Calculated properties

Calculations on the (010) facet of titanium molybdenum carbide Ti$_{3}$MoC$_{4}$ in C2/m (thickness t = 4.6 Å) with r2SCAN yield a mean NN distance of 2.081 Å, a slab thickness d between the centres of the outermost atoms of 3.197 Å and a min. internuclear distance of 2.046 Å.

Calculations on the (110) intermetallic TaRhCuGa surface in F$\bar{4}$3m (thickness t = 10.8 Å) with r2SCAN yield a mean NN distance of 2.553 Å, a slab thickness d between the centres of the outermost atoms of 9.456 Å and a min. internuclear distance of 2.471 Å.

With r2SCAN, we obtain for the (001) surface of MnIr2Ni6 in P-1 (16.2 Å film) (remark: not the ground state) a mean NN distance of 2.447 Å, a slab thickness d between the centres of the outermost atoms of 15.46 Å and a min. internuclear distance of 2.373 Å.

Calculations on the (010) surface of In4GaAs2Sb3 in Imm2 (8.9 Å film) with r2SCAN yield a mean NN distance of 2.678 Å, a slab thickness d between the centres of the outermost atoms of 7.622 Å and a min. internuclear distance of 2.560 Å.

Calculations on the (001) facet of ruthenium phosphide RuP$_{3}$ in P$\bar{1}$ (thickness t = 10.9 Å) with r2SCAN yield a mean NN distance of 2.216 Å, a slab thickness d between the centres of the outermost atoms of 10.36 Å and a min. internuclear distance of 2.149 Å.

With r2SCAN, we obtain for the (010) Hg$_{3}$STe$_{2}$ surface in Cmc2$_{1}$ (thickness t = 11.5 Å) a mean NN distance of 2.622 Å, a slab thickness d between the centres of the outermost atoms of 9.578 Å and a min. internuclear distance of 2.444 Å.

Calculations on the (0001) facet of bismuth fluoride BiF$_{3}$ in P$\bar{3}$c1 (thickness t = 10.7 Å) with HSE06 yield a mean NN distance of 2.324 Å, a slab thickness d between the centres of the outermost atoms of 9.382 Å and a min. internuclear distance of 2.261 Å.

With r2SCAN, we obtain for the (110) surface of ScAgZn2 in Fm-3m (4.5 Å film) a mean NN distance of 2.768 Å, a slab thickness d between the centres of the outermost atoms of 2.991 Å and a min. internuclear distance of 2.755 Å.

With r2SCAN, we obtain for the (101) intermetallic Ir$_{3}$Ga$_{2}$Al surface in P4/mmm (thickness t = 8.6 Å) a mean NN distance of 2.506 Å, a slab thickness d between the centres of the outermost atoms of 7.444 Å and a min. internuclear distance of 2.453 Å.

With r2SCAN+D3(BJ), we obtain for a sheet of HfSn2S6 in C2/m (2 layers) a mean NN distance of 2.551 Å, a thickness between the outermost atoms of 8.904 Å and a mean spacing of neighbouring layers of 5.978 Å.

With r2SCAN, we obtain for the (001) facet of palladium phosphide Pd$_{4}$P in I4$_{1}$/a (thickness t = 5.6 Å) a mean NN distance of 2.234 Å, a slab thickness d between the centres of the outermost atoms of 4.304 Å and a min. internuclear distance of 2.211 Å.

Calculations on the (100) surface of Pb2SeTe in Pmmn (13.3 Å film) with HSE06 yield a mean NN distance of 2.927 Å, a slab thickness d between the centres of the outermost atoms of 11.57 Å and a min. internuclear distance of 2.850 Å.